Calculated properties

Compound	Symmetry	Case	Functional	Remark	Result
4H-carborundum	-	point defect Ni_i, overall spin moment 2 μB when the defect charge is +2, 1 μB when it is +1, metastable arrangement when it is +1	HSE06 hybrid DFT	such values missed their lab check	Franck–Condon shift dFC in charge state +2, from the geometry of charge state +1 0.58 eV; HR factor, q = +2, starting at the q = +1 geometry 16; effective vibrational energy ħΩ of the charge +2 state along the +2/+1 configuration coordinate 33 meV; Franck–Condon shift dFC in charge state +1, from the geometry of charge state +2 0.49 eV; HR factor, q = +1, starting at the q = +2 geometry 15; effective vibrational energy ħΩ of the charge +1 state along the +2/+1 configuration coordinate 27 meV
alpha-aluminum(III) oxide	-	point defect Ru_i, N↑ − N↓ equivalent to 2 μB at q = 0 and 1 μB at q = -1	HSE06 hybrid DFT	the spin is unsure; a lower electronic state was found; one charge is never the lowest (negative U); such values missed their lab check	Franck–Condon shift dFC in charge state 0, from the geometry of charge state -1 2.40 eV
baddeleyite-type hafnium(IV) oxide	-	point defect Re_Hf, N↑ − N↓ equivalent to 2 μB at q = -1 and 3 μB at q = -2	r2SCAN meta-GGA	a lower electronic state was found; one charge is never the lowest (negative U); the spin is unsure; from an extrapolated curve; such values missed their lab check	Franck–Condon shift dFC in charge state -2, from the geometry of charge state -1 2.60 eV
beta-Si3N4	P63/m	B on Si's site next to interstitial H, net spin 0 μB at charge 0 and 1 μB at charge -1, in a metastable form at charge 0	r2SCAN meta-GGA	a lower electronic state was found; one charge is never the lowest (negative U); such values missed their lab check	Franck–Condon shift dFC in charge state 0, from the geometry of charge state -1 4.22 eV